Nb2P4O15 [P-1] / r2SCAN / density: 3.04 g/cm³
Ca2CuAu4Si3 [P-4m2] / r2SCAN / density: 8.94 g/cm³
Mg1 O5 Si1 Sn1 [C2/c, No. 15] / r2SCAN / density: 4.58 g/cm³
Mo2 Se4 Te2 W1 [P3m1, No. 156] / r2SCAN+rVV10 / density: 7.64 g/cm³
Cl4 I1 Na1 [C2/c, No. 15] / r2SCAN+rVV10 (remark: elastically unstable) / density: 2.73 g/cm³
Ag2 Ba1 Cr1 Se4 [I222, No. 23] / r2SCAN+rVV10 / density: 5.80 g/cm³
Cu1 F1 Se1 Sn1 [P4/nmm, No. 129] / r2SCAN / density: 6.58 g/cm³
Cr2 F6 O1 V2 [Fd-3m, No. 227] / r2SCAN+U / density: 4.28 g/cm³
Cu1 Sc1 Sn1 Te3 [Cmcm, No. 63] / r2SCAN+rVV10 / density: 6.44 g/cm³
ScAuAs2 [P4/nmm] / r2SCAN / density: 8.70 g/cm³
C2H5ClZn [Pbca] / r2SCAN+rVV10 / density: 2.24 g/cm³
Al4 Fe7 Ga1 [P-3m1, No. 164] / r2SCAN / density: 6.27 g/cm³
Se4 Ti3 [C2/m, No. 12] / r2SCAN / density: 5.41 g/cm³
Pd2 Y7 Zn1 [P4/mbm, No. 127] / r2SCAN / density: 5.56 g/cm³
Sn2WF8 [C2/m] / r2SCAN+U+rVV10 / density: 5.26 g/cm³
LaYCu2O2Te2 [P4mm] / r2SCAN / density: 6.82 g/cm³
C6H12BNO6 [C2221, No. 20] / r2SCAN+rVV10 / density: 1.51 g/cm³
Ba2 Co1 O6 Pd1 [C2/m, No. 12] / r2SCAN+U / density: 6.61 g/cm³
Cu1 Lu1 Pb1 Se3 [Cmcm, No. 63] / r2SCAN (remark: elastically unstable) / density: 8.02 g/cm³ [expt.: Cu1 Lu1 Pb1 Se3 (orthorhombic): density = 8.09 g/cm³ (calculated from X-ray cell)]
Br2 H1 Pu1 [P63/mmc, No. 194] / r2SCAN+rVV10 / density: 7.18 g/cm³
PuRhGa [P-62m] / r2SCAN / density: 12.1 g/cm³
B1 Rh3 U1 [Pm-3m, No. 221] / r2SCAN / density: 12.4 g/cm³
O13 P3 V3 Zn1 [P21, No. 4] / r2SCAN+U / density: 3.58 g/cm³
Ga5 Ge1 [Cmmm, No. 65] / r2SCAN / density: 6.44 g/cm³